{"formula": "wurtzite ZnO", "sg": "P63mc", "case": "Ag on Zn's site next to interstitial Li, charge +1, spin 1/2, about Cs symmetry, nucleus: Zn with 4 O at 1.95 to 1.99 Å, 2.97 Å from the atom with the most spin, mean of 2 alike", "xc": "DD-PBE0 on HSE06 geometries", "⁶⁷Zn quadrupolar coupling constant CQ [MHz]": -8.06, "local spin population from Voronoi analysis [electrons]": 0.005}
{"formula": "wurtzite GaN", "sg": "P63mc", "case": "Zn on Ga's site next to interstitial F, charge -1, spin 1/2, about Cs symmetry, nucleus: Zn with 3 N at 1.95 to 2.02 Å and 1 F at 1.96 Å, part of the defect, 2.91 Å from the atom with the most spin", "xc": "PBEsol on HSE06 geometries", "⁶⁷Zn quadrupolar coupling constant CQ [MHz]": 49.5, "local spin population from Voronoi analysis [electrons]": 0.005}
{"formula": "aluminum nitride (AlN)", "case": "nearest-neighbor Zn_Al–Mg_Al pair, charge 0, spin 1, about Cs symmetry, nucleus: Zn with 4 N at 1.93 to 2.13 Å, part of the defect, 2.06 Å from the atom with the most spin", "xc": "DD-PBE0 on HSE06 geometries", "⁶⁷Zn quadrupolar coupling constant CQ [MHz]": -40.4, "local spin population from Voronoi analysis [electrons]": 0.103}
{"formula": "boron nitride", "sg": "No. 216", "case": "Zn on the B site, charge +1, spin 1, about C3v symmetry, nucleus: Zn with 4 N at 1.79 to 1.83 Å, part of the defect, 1.83 Å from the atom with the most spin", "xc": "HSE06", "⁶⁷Zn quadrupolar coupling constant CQ [MHz]": -46.0, "asymmetry parameter η": 0.00, "local spin population from Voronoi analysis [electrons]": 0.141, "spin-up minus spin-down s occupation in the atom's PAW sphere [electrons]": -0.019, "l = 1 component of the spin population in the atom's PAW sphere [electrons]": 0.094, "d-projected spin magnetization within the atom's PAW sphere [electrons]": 0.109}
{"formula": "beta-Ga2O3", "sg": "C2/m", "case": "N on O's site next to Zn on Ga's site, charge +3, spin 1/2, on the Ga site with 4 O at a mean 1.84 Å and the O site with 3 Ga at a mean 1.91 Å, about Cs symmetry, nucleus: Zn with 3 O at 1.85 to 1.92 Å, part of the defect, 2.35 Å from the atom with the most spin", "xc": "DD-PBE0 on HSE06 geometries", "⁶⁷Zn quadrupolar coupling constant CQ [MHz]": 58.0, "local spin population from Voronoi analysis [electrons]": 0.019}
{"formula": "gallium phosphide (GaP)", "case": "nearest-neighbor H_i–Zn_Ga pair, charge -1, spin 1/2, about Cs symmetry, nucleus: Zn with 4 P at 2.33 to 2.42 Å and 1 H at 2.44 Å, part of the defect, 3.89 Å from the atom with the most spin", "xc": "DD-PBE0 on HSE06 geometries", "remark": "this charge is never the stable one", "⁶⁷Zn quadrupolar coupling constant CQ [MHz]": 12.3, "local spin population from Voronoi analysis [electrons]": 0.033}
{"formula": "rutile SnO2", "case": "Zn_Sn, charge -1, spin 1/2, about Cs symmetry, nucleus: Zn with 6 O at 2.01 to 2.28 Å, part of the defect, 2.28 Å from the atom with the most spin", "xc": "HSE06", "⁶⁷Zn quadrupolar coupling constant CQ [MHz]": 10.4, "asymmetry parameter η": 0.10, "local spin population from Voronoi analysis [electrons]": -0.003, "spin-up minus spin-down s occupation in the atom's PAW sphere [electrons]": -0.001, "l = 1 component of the spin population in the atom's PAW sphere [electrons]": -0.002, "d-projected spin magnetization within the atom's PAW sphere [electrons]": 0.001}
{"formula": "zinc blende SiGe", "case": "Zn_Si, an ordered alloy, charge -1, spin 1/2, about Cs symmetry, nucleus: Zn with 4 Ge at 2.38 to 2.50 Å, part of the defect, 2.5 Å from the atom with the most spin", "xc": "DD-PBE0 on HSE06 geometries", "remark": "probably depends on the cell's size", "⁶⁷Zn quadrupolar coupling constant CQ [MHz]": 21.1, "local spin population from Voronoi analysis [electrons]": 0.074}